Within PBE0-D3(BJ), the gas-phase reaction Ga(SiMe3)Cl2 → GaCl2 + SiMe3 is found to have a Ga-Si bond length to the leaving ligand in the reactant of 2.400 angstrom, a total Wiberg-Mayer bond index to the leaving ligand of 0.86, a relaxed bond force constant k_relaxed for the bond that dissociates of 135 N/m, a Bader charge of the leaving ligand in the reactant of 0.28 e and an electronic dissociation energy to unrelaxed fragments of 304 kJ/mol.
the gas-phase reaction GaMe2(SiH3) → GaMe2 + SiH3 was studied in PBE0-D3(BJ), where its Ga-Si bond length to the leaving ligand in the reactant equals 2.411 angstrom, its total Wiberg-Mayer bond index to the leaving ligand equals 0.94, its relaxed bond force constant k_relaxed for the bond that dissociates equals 131 N/m, its Bader charge of the leaving ligand in the reactant equals -0.18 e and its electronic dissociation energy to unrelaxed fragments equals 293 kJ/mol.